| Compound | Space group | Theory | Result |
|---|---|---|---|
| monoclinic Ba3Y2Cu2PtO10 | C2/m | r²SCAN | net spin moment 0.00 Bohr magnetons per atom |
| tetragonal Ba8Bi5At | I-4 | r2SCAN+rVV10 | per-atom electron population of the occupied At(6p) states 5.7; mean energy of the filled astatine 6p states measured from the valence band edge -4.16 eV |
| orthorhombic Mg2Ag3Zn | Cmmm | r²SCAN | heat of formation -0.16 eV per atom |
| triclinic C22H8F14N2O4 | P-1 | r2SCAN+rVV10 | mean Bader charge on carbon atoms 0.70 e; mean Bader charge on hydrogen atoms 0.13 e; mean Bader charge on oxygen atoms -1.18 e; mean Bader charge on nitrogen atoms -1.25 e; mean Bader charge on fluorine atoms -0.66 e |
| cubic CaAgZn4 | F-43m | r²SCAN | mean Bader charge on calcium atoms 1.32 e; mean Bader charge on silver atoms -0.38 e; mean Bader charge on zinc atoms -0.24 e |
| orthorhombic Hg3SeS2 | Cmc2_1 | HSE06 | computed minimum vertical gap between the valence and conduction bands 0.26 eV; computed band gap in the presence of spin-orbit coupling 0.23 eV; computed SOC-corrected minimum direct gap 0.23 eV |
| Cr2FeGe | Ama2 | r²SCAN | heat of formation 0.09 eV per atom |
| monoclinic Co3GeSb5 | P2/m | r²SCAN | total spin magnetic moment with spin-orbit coupling 0.32 μB per formula unit |
| triclinic C20H16Cl2O4S2 | P-1 | r2SCAN+rVV10 | per-atom electron population of the occupied C(2p) states 2.9; mean energy of the filled carbon 2p states measured from the valence band edge -4.45 eV; per-atom electron population of the occupied H(1s) states 0.7; mean energy of the filled hydrogen 1s states measured from the valence band edge -5.23 eV; per-atom electron population of the occupied O(2p) states 4.8; mean energy of the filled oxygen 2p states measured from the valence band edge -2.97 eV |
| Cu2Ag5 | I4/mmm | r²SCAN | mean Bader charge on copper atoms 0.05 e; mean Bader charge on silver atoms -0.02 e |
| monoclinic Ba2MnNpS6 | C2/m | r²SCAN | mean Bader charge on barium atoms 1.55 e; mean Bader charge on manganese atoms 1.34 e; mean Bader charge on neptunium atoms 1.97 e; mean Bader charge on sulfur atoms -1.07 e |
| tetragonal Cu3Al | I4/mmm | r²SCAN | L* 78; color coordinate a* 29; b* coordinate in CIELAB colour space 3; CIELAB chroma 29 |